Simulation summary

a single Ru atom on freestanding graphene containing a 21.8° tilt grain boundary composed of 5-7 rings (at its landing site) was studied in r2SCAN+rVV10 (remark: this method missed its lab check), where its distance from the sheet's mid-plane equals 1.62 Å.
An O atom (bonded to 2 Ga; 3.74 Å from the defect) at an O vacancy holding two H (charge +2; as one H on metal and a hydroxyl; the missing O was bonded to 2 In, 1 Ga and 1 Zn; nearest metals Ga at 1.9 Å, Zn at 2.4 Å, In at 2.7 Å, In at 3.0 Å and In at 3.7 Å) in amorphous In-Ga-Zn oxide (In:Ga:Zn = 3:2:1) was studied in HSE06 on r2SCAN geometries (remark: such values missed their lab check; a learned potential made the glass), where its oxygen-17 quadrupolar coupling C_Q equals 5.50 MHz.
Within r2SCAN+rVV10, the coherent Mg/MgO(100) film-substrate system, with Mg strained to the bare substrate (remark: this method missed its lab check on wetting) is found to have an energy change per atom on transferring metal from its unstrained bulk to monolayer 1 (negative when it wets) of 0.46 eV, an energy change per atom on transferring metal from its unstrained bulk to monolayer 2 of 0.11 eV, an energy change per atom on transferring metal from its unstrained bulk to monolayer 3 of 0.07 eV, a Δγ for the first monolayer, bulk-metal reference of 0.83 J/m² and an average energy per atom to desorb the whole first monolayer as free atoms of 1.36 eV.
Within r2SCAN+rVV10, the reaction Ru(PhEt)(Et-chd·H)* + H2 → RuH(PhEt)(Et-chd·H)* + H* (with that H on an atom that held the fragment) on Cu2O(100) with 5.6 bridging OH per nm² (a model of copper's native oxide), carrying the product of O-H* + Ru(PhEt)(Et-chd) → O-Ru(PhEt)(Et-chd·H)* (1.43 nm² surface unit cell) is found to have a partial charge of the reacting O atom at the transition state from Bader analysis of -1.10 e and a partial charge of the reacting Ru atom at the transition state from Bader analysis of 0.83 e.
the gas-phase reaction Rh(EtCp)(cod) → Rh(CH3)(cod) + cyclo[C(CH2)CHCHCHCH] (cod: 1,5-cyclooctadiene) was studied in transition-state theory on PBE0-D3(BJ) with Lindemann falloff (remark: the same calculation in ωB97M-V missed its lab check on main-group rates; the saddle lies below the separated products; a bond opens before this saddle, over an unknown barrier), where its decadic logarithm of the maximum rate coefficient in s⁻¹ at 300 °C in 100 Pa of N₂ equals -11.8.
polar orthorhombic ZrO₂ (No. 29) with La on 6.25% of cation sites, filling adjacent cation planes perpendicular to the b axis one after another, and compensating vacancies on 1.56% of O sites (zero stress, Zr₃₀La₂O₆₃ supercell, single domain, axis 1 ∥ long axis, axis 3 ∥ P (fluorite reference)) was studied in LDA (remark: not checked against measurements), where its piezoelectric charge coefficient (d33) equals -4.9 pm/V, its piezoelectric charge coefficient (d31) equals -1.0 pm/V, its piezoelectric charge coefficient (d32) equals -1.8 pm/V, its piezoelectric charge coefficient (d15) equals -3.1 pm/V, its piezoelectric charge coefficient (d24) equals 9.9 pm/V and its effective d33,f of a film clamped by its substrate, along c equals -5.95 pm/V.
gaseous Pd(allyl)H (name: (allyl)hydridopalladium) was studied in binary-encounter-Bethe (BEB) theory on Hartree-Fock orbitals with an ωB97M-V threshold (remark: not checked against measurements; Hartree-Fock's electronic state may differ from DFT's), where its electron-impact TICS at 10 eV equals 0.385 Å², its electron-impact TICS at 12 eV equals 0.924 Å², its electron-impact TICS at 15 eV equals 2.36 Å², its electron-impact TICS at 20 eV equals 5.05 Å², its electron-impact TICS at 30 eV equals 8.97 Å² and its electron-impact TICS at 50 eV equals 12.3 Å².
wurtzite GaN with In on 41.7% of the cation sites (stress-free, one quasi-random Ga28In20N48 cell, uniform polarization reversal through the layered hexagonal structure) was studied in r2SCAN (remark: the same calculation in r2SCAN+rVV10 missed its lab check; real films switch at far lower fields), where its intrinsic coercive field for forward switching, from the steepest slope of the energy path equals 35.0 MV/cm and its theoretical intrinsic coercivity from the steepest slope of the polarization-reversal path, backward equals 35.1 MV/cm.
O_i at the asymmetric 86° GB (8 -9 1 5)/(4 -3 -1 -15), hcp Ru (143 sites prescreened with a machine-learned potential, this one at rank 27 from the most stable, 0.97 solute atoms per square nanometre) was studied in r2SCAN, where its d_min(O-Ru) equals 1.99 Å, its Bader-analysis charge state of the oxygen solute (negative = electrons gained) equals -0.96 e and its volume of the Voronoi polyhedron around the O solute equals 10.8 Å³.
The initial uptake of HfCl4 after the inhibitor CF3COOH (100 Pa; a layer with a one-molecule gap in each cell wherever it stays) on bare tungsten(110) versus amorphous SiO₂, OH coverage 4.1 nm⁻² (precursor gas at 10 Pa) was studied in transition-state theory on rev-vdW-DF2//r2SCAN+rVV10 (no better than guessing on published processes) (remark: this method missed its lab check on sticking probabilities; first steps on ideal surfaces, not a film's selectivity; one patch of a glass that a learned potential made; the limits are for a further step that takes 1 s or no time; the slab has a lower form; this approach missed its lab check on selectivity; uptake on W(110) is rough), where its lower bound on log10(r_uptake on W(110) / r_uptake on SiO₂) at 250 °C equals -1.2, its lower bound on log10(r_uptake on W(110) / r_uptake on SiO₂) at 350 °C equals -3.2, its upper limit of log10 of the uptake rate on W(110) over that on SiO₂ at 250 °C equals 0.4 and its upper limit of log10 of the uptake rate on W(110) over that on SiO₂ at 350 °C equals 1.0.
Within transition-state theory on optB88-vdW//r2SCAN+rVV10, the reaction O-[C5H15N2Si]* + Ru(EtCp)2 → O-Ru(EtCp)* + [C5H15N2Si]EtCp (Ru(EtCp)2 = bis(ethylcyclopentadienyl)ruthenium) at a full inhibitor layer of tris(dimethylamino)(methyl)silane (bound by SiMe(NMe2)3 + H* → SiC5H15N2* + C2H7N; 1.4 per nm²) on amorphous SiO2 with 4.1 OH per nm² (1.45 nm² cell, gas at 10 Pa) (remark: not checked against measurements; from a constrained structure, not a true saddle; one patch of a glass that a learned potential made; the final products' energy is unknown; the slab has a lower form; with estimated vibrations) is found to have a log10 of the net rate per site in s⁻¹ at 150 °C, ignoring competing reactions of -47.5, a log10 of the net rate per site in s⁻¹ at 250 °C, ignoring competing reactions of -39.0 and a log10 of the net rate per site in s⁻¹ at 350 °C, ignoring competing reactions of -33.3.
Within LAK on r2SCAN geometries, an O atom (bonded to 3 In and 1 Zn; 3.17 Å from the defect) at an O vacancy holding one H (charge -1; as H on metal; the missing O was bonded to 1 Ga and 3 Zn; nearest metals Zn at 1.8 Å, Zn at 1.9 Å, Zn at 2.0 Å, Ga at 3.0 Å and In at 3.3 Å) in amorphous form of InGaZnO₄ (remark: such values missed their lab check; a learned potential made the glass; it may ionize in a larger cell; metals trap two of the electrons, and in HSE06 such forms are almost never as stable as charge +1) is found to have an oxygen-17 quadrupolar coupling C_Q of -3.01 MHz.
Within PBEsol ΔSCF on r2SCAN+rVV10 geometries, an F atom (in F4Mo; bonded to Mo; one of 3 alike) of reacted MoF6 (split into F4Mo (on Mo and O) and 2 × F (on Mo)) on Mo(110), with half a layer of O in threefold hollows (2×1) (coverage 0.89 per nm²) (remark: its lab check passed, but had no case like this; other products may be lower) is found to have a F 1s BE (vs. E_F, one-point calibration to experiment) of 683.87 eV.
the gas-phase ion-pair formation e⁻ + GaH2Et → GaHEt⁺ + H⁻ + e⁻ was studied in r2SCAN-D4//ωB97X-D3(BJ) (remark: not checked against measurements), where its 0 K thermochemical limit for the reaction equals 9.05 eV.
Al/Ni-terminated NiAl(110) with F in a subsurface interstitial position (energetically most favourable site 2.15–4.3 Å into the slab, at 1.4 F atoms per square nanometre) was studied in rev-vdW-DF2, where its lowest of the three vibrational frequencies of F (host atoms fixed) equals 270 cm^-1, its second lowest of the three F normal-mode frequencies in a rigid host equals 302 cm^-1 and its vibrational wavenumber of F in the frozen host (highest of its three modes) equals 423 cm^-1.
Within r2SCAN, a Ga atom (bonded to 4 O; 3.73 Å from the defect) at interstitial H (charge -1; as a hydroxyl; nearest metals Ga at 2.4 Å, In at 2.6 Å, Ga at 2.6 Å, In at 3.0 Å and Zn at 3.1 Å) in amorphous In-Ga-Zn-O (In:Ga:Zn = 2:3:1) (remark: such values missed their lab check; a learned potential made the glass; metals trap two of the electrons, and in HSE06 such forms are almost never as stable as charge +1) is found to have a ⁷¹Ga NMR quadrupolar coupling parameter C_Q of -14.9 MHz and an EFG tensor asymmetry of 0.72.
Within r2SCAN+rVV10//rev-vdW-DF2, the step with initial state cyclo[C(CHC)CHCHCHCH]* and final state CHCHCHC(CH)CHC* on Rh (111) (remark: the same calculation in rev-vdW-DF2 missed its lab check; the slab's lower magnetic state isn't used) is found to have a reaction barrier measured from the adsorbed reactant of 1.19 eV.
Within RPBE//rev-vdW-DF2, the reaction Co(acac)2* → Co(CH3C(O)CHC(CH2)O)(acac)* + H* on Si-terminated CoSi2(111) (acac: acetylacetonate) is found to have a transition-state level on the energy profile, with the gas-phase reactant as zero of 1.04 eV.
Within PBEsol (partly with r2SCAN force constants) + T-matrix and Boltzmann transport, the Zr_Ga defect in corundum-type Ga₂O₃ (q = +1, defect density 1×10²⁰ cm⁻³, without phonon-carrier scattering, orientational average) (remark: the same calculation in r2SCAN missed its lab check on dopants that give free carriers; the defect's scattering is probably a little low) is found to have a relative decrease in lattice thermal conductivity κ_L at room temperature of 7.7 % and a 300 K thermal resistivity rise due to defects of 5.5 m K/kW.
Within r2SCAN+rVV10, the etch step Cl2(g) → Cl (held as an anion, near the surface but with no covalent bond to it) + Cl (on the site's own Si and its neighbour Si), with the surface's Si-Si (the named bond) parted (the first reaction of Cl2 near the Si-Si dimer bond of (*Ge)(*Si)(*SiCl)SiCl; Ge in place of one of the site's Si neighbours) on Si(100)-(2×1), with one Cl on each dimer atom (1.18 nm² cell) (remark: this method missed its lab check on barriers; another bond may react more easily) is found to have a barrier height measured from the adsorbed state of 0.63 eV, an energy of the TS referenced to the separated reactants of 0.45 eV, a reverse reaction barrier of 0.71 eV and an overall barrier (largest rise from any state to a later one) of 0.63 eV.
the isolated neutral N–Ti diatomic system (lowest-energy electronic state found) was studied in scalar-relativistic r2SCAN, where its highest occupied orbital eigenvalue ε_H at 0.35 Å equals -2.82 eV, its highest occupied orbital eigenvalue ε_H at 0.4 Å equals -1.52 eV, its highest occupied orbital eigenvalue ε_H at 0.45 Å equals -2.80 eV, its highest occupied orbital eigenvalue ε_H at 0.5 Å equals -2.78 eV, its highest occupied orbital eigenvalue ε_H at 0.6 Å equals -2.77 eV and its highest occupied orbital eigenvalue ε_H at 0.7 Å equals -2.75 eV.
Within RPBE-D3//r2SCAN+rVV10, atomic H adsorbed on amorphous Si3N4 with 4.3 F and 4.3 NH per nm² (coverage of 0.86 nm⁻²) (remark: not checked against measurements; one small patch, and a learned potential made the glass; the surface is metastable, as it has a lower form) is found to have an adsorption energy (negative if bound) of -0.75 eV and an energy of adsorption from half an isolated H₂ molecule of 1.54 eV.
CH₃CH₂C* → CH₃CHC* + H* on the Sc/Si-terminated ScSi(010) surface (lattice constants c < a < b) was studied in optB88-vdW//rev-vdW-DF2 (remark: the same calculation in rev-vdW-DF2 missed its lab check; the program warned about an electronic state), where its reaction barrier measured from the adsorbed reactant equals 0.67 eV.
Within r2SCAN ΔSCF on r2SCAN+rVV10 geometries, a Hf atom (in C9H17HfN2O3; bonded to 2 N and 5 C, and to 2 O of the surface) of the adsorbed product of the step O-Hf(C5H5)(NMe2)2* + O3 → O-Hf(C5H5)(NMe2)(NMeCH2-OOOH)* (earlier: HfCp(NMe2)3 binds at O-H and loses NMe2 as HNMe2) on hydroxylated (-111) face of monoclinic-phase HfO₂ bearing 2.3 terminal and 2.3 bridging OH groups per square nanometer (surface coverage 0.76 nm⁻²) (remark: not checked against measurements; the product may have lower forms; less sure for a transition metal in a compound) is found to have a shift in Hf 4f7/2 binding energy from that of Hf bound to 3 N and 5 C in tris(dimethylamido)cyclopentadienylhafnium vapour of 0.76 eV, an initial-state part of the Hf 4f7/2 shift (relative to Hf bonded to 3 N and 5 C in gaseous HfCp(NMe2)3) of 1.71 eV and a final-state (screening) part of the Hf 4f7/2 shift (relative to Hf bonded to 3 N and 5 C in gaseous HfCp(NMe2)3) of -0.95 eV.
Within HSE06, tetragonal P42/nmc Hf₀.₅Zr₀.₅O₂ with Sn substituting 12.5% of the cations (zero stress, one Hf₁₄Zr₁₄Sn₄O₆₄ special quasirandom structure (SQS)) (remark: not checked against measurements; the tetragonal cell is distorted, and is tetragonal only on average) is found to have a computed bandgap (counting any defect levels) of 5.57 eV.
Within rev-vdW-DF2, 2L H-MoTe₂ (parallel, AbA BcB) (+1% equibiaxial strain, bottom-up stacking notation, uppercase anions) (remark: not checked against measurements) is found to have a dipole potential step (upper vacuum relative to lower vacuum) of -63.5 mV, an interlayer shear mode (SM) frequency for rigid layers of 16.5 cm^-1, an interlayer breathing mode frequency in the rigid-layer approximation of 24.8 cm^-1, a VB splitting at K (top two bands) of 73 meV and an electrostatic potential offset Δφ of the upper layer relative to the lower (averaged over atomic positions) of -60.3 mV.
Within r2SCAN+rVV10, BCl₃ adsorbate on a clean InP(110) substrate (adsorbed as the whole molecule, 0.68 per square nanometre) is found to have an E_def(surface) of 0.41 eV, a deformation energy of the adsorbate of 1.87 eV, an adsorbate-slab interaction energy, excluding deformation energies of -3.73 eV, a nonlocal correlation contribution to the adsorption energy (dispersion) of -0.34 eV, a ΔZPVE upon adsorption of 0.00 eV and a highest harmonic wavenumber of the adsorbate of 733 cm^-1.
Within HSE06 on r2SCAN geometries, an O atom (neighbours Ga at 1.85 Å (which has 4 O), Ga at 1.86 Å (5 O), Zn at 2.05 Å (4 O); H at 2.14 Å; 2.14 Å from the defect) at interstitial H (charge 0; as H on metal; nearest metals Zn at 1.8 Å, Ga at 2.7 Å, Zn at 2.9 Å, In at 2.9 Å and In at 3.2 Å) in amorphous In-Ga-Zn-O (In:Ga:Zn = 1:1:2) (remark: a learned potential made the glass; the structure isn't a minimum in HSE06; this form is never the stable one in HSE06) is found to have an isotropic hyperfine interaction constant of the ¹⁷O nucleus of -45.6 MHz, a ¹⁷O hyperfine coupling A_xx (smallest-magnitude principal value) of -31.9 MHz, a principal ¹⁷O HFCC (middle in magnitude) of -32.1 MHz and a largest-magnitude ¹⁷O A-tensor principal component of -72.8 MHz.
Within r2SCAN, amorphous In-Al oxide (In:Al = 2:1) (remark: a learned potential made the glass; not checked against measurements; sensitive to soft modes) is found to have an ionic part of the static dielectric constant of 10.2.
Within r2SCAN on r2SCAN+rVV10 geometries, Sc in place of Hf at the 180° domain wall on (010) in polar orthorhombic (Pca21) HfO2 (with the tetragonal pattern kept and the polar layers in register, charge -1, defect at (0, 0, 0) of the non-polar parent's cell, one defect per 53 Å² of wall, wall moving with oxygen staying in its cation tetrahedron) (remark: not checked against measurements; uncorrected for its images' field, which can attract the wall) is found to have a barrier to the wall stepping through the defect in the more favorable direction of 0.208 eV, a harder-direction activation barrier for a domain-wall step across the defect of 0.305 eV, a ΔE_barrier for the DW to pass the defect, overall, easier direction of 0.433 eV and an overall activation energy for the domain wall to cross the defect, harder direction of 0.433 eV.
La,F-codoped t-HfO₂ (P42/nmc) with 6.25% La on the cation sublattice and 3.12% F on the anion sublattice (zero stress, one Hf₃₀La₂O₆₂F₂ special quasirandom structure (SQS)) was studied in r2SCAN+rVV10, where its average effective coordination number of La equals 7.8, its mean bond length around La equals 2.420 Å, its average effective coordination number of Hf equals 6.6, its mean bond length around Hf equals 2.136 Å, its average effective coordination number of O equals 3.3 and its mean bond length around O equals 2.145 Å.
a slab model of the orthorhombic Pca21 ZrO₂ (111) surface (free-standing, 2 cation layers) (polar axis along c, 4 H₂O adsorbed on each surface per 46 Å² cell) was studied in r2SCAN+rVV10 (remark: not checked against measurements; some molecules are loosely bound and turn easily; sensitive to the arrangement of H; the k-mesh can miss a band edge), where its ionization potential (IP) on the positive-polarization side equals 5.78 eV, its E_vac − E_VBM at the negative polar surface equals 6.08 eV, its χ (P⁺ surface) equals 1.33 eV, its EA (negative polar face) equals 1.63 eV and its computed bandgap (counting any surface states) equals 4.45 eV.